We ran SevenNet-0 (machine-learned potential) on Nb substituting for Ta (site 1 of 3) in TaSe2 in P-6m2 (1 in 12) (remark: doubtful: it includes the strain energy of another functional's geometry) and found that its substitution energy E_sub is -0.10 eV.

We ran r²SCAN+D3(BJ)-ATM on Cl incorporated on the O sublattice (site 3 of 4) in SnGe3O8 in P2/m (1 in 32) and found that its substitution energy E_sub is 4.94 eV.